Simulation summary

| crystal | system | functional | remark | reaction energy (electronic) [eV] | ΔG at 200 °C with each gas at 1 bar [eV] | ΔG at 300 °C with each gas at 1 bar [eV] | ΔG at 400 °C with each gas at 1 bar [eV] |
|---|---|---|---|---|---|---|---|
| the reaction Mo(CH2CHCH2)Cp(CO)2(g) + 5/2 N2H4(g) → Mo(s) + CH2CCH2(g) + 5 HCN(g) + 2 CO(g) + 11/2 H2(g) | - | r2SCAN+rVV10//rev-vdW-DF2 | this method missed its lab check, putting depositions too far uphill | 10.04 | 1.39 | -0.05 | -1.51 |
| reaction Ru(C6H6)(tmm)(g) + 8 N2O(g) → Ru(s) + C6H6(g) + 4 CO2(g) + 3 H2(g) + 8 N2(g) | tmm: trimethylenemethane | RPBE//rev-vdW-DF2 | this method missed its lab check, putting depositions too far uphill | -20.36 | -25.86 | -26.83 | -27.81 |
| reaction Ir(acac)3(g) + 21/2 O2(g) → Ir(s) + 9 CO2(g) + 6 CO(g) + 15/2 H2(g) + 3 H2O(g) | acac: acetylacetonate | optB88-vdW//rev-vdW-DF2 | this method missed its lab check, putting depositions too far uphill | -34.13 | -44.95 | -46.86 | -48.78 |
| net ALD reaction RhF6(g) + 3/2 CH3OH(g) → Rh(s) + 6 HF(g) + 3/2 CO(g) | - | RPBE//rev-vdW-DF2 | this method missed its lab check, putting depositions too far uphill | -5.21 | -8.84 | -9.54 | -10.24 |